crystal	space group	system	method	remark	result
Ga4In4As5Sb3	Amm2	tellurium substituting for antimony (TeSb) (site 2 of 2), 1 out of 6	vdW-DF3-opt1	doubtful: it includes the strain energy of another functional's geometry	substitution energy E_sub -0.10 eV
AgTiZr	I4mm	-	PET-OMat-S (machine-learned potential)	-	atomic volume 19.4 Å3/atom
PdPtZrMg	F-43m	neutral platinum antisite on the zirconium site (PtZr), simulation box of 32 atoms	r2SCAN+rVV10	-	DOS near EF (about ±0.4 eV) 0.532 states/eV per atom
Sn2Au3Sb (1 0 0) surface	C2/c	10.2 Å thick	DFT-PBEsol	-	surface energy 0.42 J m⁻²
Co4HfAs2 (1 0 0) surface	P4_2/mnm	10.4 Å thick	PBEsol+DMFT	-	maximum dynamically screened moment of a d shell in the paramagnetic state 1.256 μB; largest instantaneous d-shell magnetic moment 1.741 μB; effective mass enhancement 2.210
NbSr6O8	Fm-3m	neutral oxygen vacancy defect (VO) (6-fold site), simulation box of 30 atoms	AM05	-	DOS near EF (about ±0.4 eV) 0.376 states/eV per atom
Al4Ga4Mg5 (1 0 0) surface	I4/m	7.7 Å thick	BEEF-vdW	doubtful	DOS near EF (about ±0.2 eV) 0.371 states/eV per atom
Hf3Ca2O8 (1 1 0) surface	C2/m	16.4 Å thick	DFT-HSE06	doubtful: the run may have ended in a false, metastable or unconverged electronic or spin state	computed Eg^dir 5.453 eV
Sc7Co2Se2	Imm2	(010) surface, 13.8 Å film	MACE-MPA-0 (machine-learned potential)	-	surface energy 1.57 J m⁻²
W3Ta	P4/mmm	-	HISS	-	DOS near EF (about ±0.4 eV) 0.317 states/eV per atom
K2Cd2STe2	C2/m	-	DFT-r2SCAN	-	unit cell dimension a 14.70 Å; length of lattice vector b 4.559 Å; lattice parameter c 8.249 Å; volumetric mass density 4.173 g/cm^3; mean NN distance 2.791 Å; β (conventional cell) 121.8 °
Nb2WSi6	C222	-	PET-OMAD-S (machine-learned potential)	-	atomic volume 14.0 Å3/atom
Al4GaP2As3 (1 0 0) surface	I-4m2	7.9 Å thick	GAM	doubtful: it includes the strain energy of another functional's geometry	surface energy 0.67 J m⁻²
WTa6Ti	Pm-3	molybdenum substituting for tungsten (MoW), 1 out of 4	N12	doubtful: it includes the strain energy of another functional's geometry	substitution energy E_sub -0.04 eV
NiMoTi2	P4/mmm	-	DFT-PBEsol	-	C33 289.7 GPa; C44 39.23 GPa; νH 0.369; longitudinal sound speed in the polycrystalline material 5.767 km s⁻¹; polycrystalline shear wave velocity 2.626 km s⁻¹; Debye temperature from elastic constants 363.6 K
AlFe2CrB4	Pmmm	gallium substituting for aluminum (GaAl), 1 out of 4	DFT-r2SCAN	-	unit cell dimension a 2.905 Å; length of lattice vector b 2.911 Å; lattice parameter c 8.048 Å; ⟨dNN⟩ (dopant site, 2-fold coordination) 2.241 Å; per-atom volume change ΔV/V0 0.107 %